crystal	space group	system	theory	hole effective mass (harmonic mean over directions) [m0]
SnZrO3	P4mm	-0.5% uniaxial strain along [110]	r2SCAN meta-GGA	0.540
Zn2MoO4	C2/c	-	r2SCAN meta-GGA	0.370